r2SCAN gives the (001) surface of CsIr2Si2 [I4/mmm] (another cut) a surface energy of 0.56 J/m2.

r2SCAN gives the (11-20) rhombohedral Ti2MnCo3 surface [R-3m, rhombohedral] a surface energy of 2.48 J/m2.